DFT results

Co3Ni3PdZn [P4mm] by AM05 → net magnetic moment μ 0.86 μB per atom